DFT results

- a shorted capacitor of polar (Pca21) Hf0.5Zr0.5O2 (001) between W(110) electrodes, 8 cation planes thick, ordered alloy, bcc W strained to fit the film, abrupt single-domain model, polarization counted from cubic fluorite, with Hf in place of all the outermost cations at its top interface, polarized toward the top interface: RPBE on r2SCAN+rVV10 geometries (remark: not checked against measurements) electric field across the film thickness (negative when opposing the polarisation) 2.4 MV/cm
- orthorhombic (Pca2_1) Hf0.5Zr0.5O2(001) ferroelectric capacitor with O-terminated RuO2(100) electrodes at zero bias, 8 cation planes thick, ordered alloy, rutile RuO2 strained to fit the film, abrupt single-domain model, polarization counted from cubic fluorite, with 1/2 O added for each outermost cation at its top interface, polarized away from the top interface: RPBE on r2SCAN+rVV10 geometries (remark: not checked against measurements; sensitive to spin; the film became distorted at an interface) electric field across the film thickness (negative when opposing the polarisation) -9.7 MV/cm
- a shorted capacitor of tetragonal (P42/nmc) Hf0.5Zr0.5O2 (100) between Pt(110) electrodes, 8 cation planes thick, ordered alloy, clamped to the polar phase's lattice, pseudocubic indices, fourfold axis in the plane along the polar phase's long axis, fcc Pt strained to fit the film, abrupt single-domain model: PBEsol on r2SCAN+rVV10 geometries (remark: not checked against measurements; the electrode is strained by up to 5.7%; an electrode reconstructed) abs(Ez) in the film 0.2 MV/cm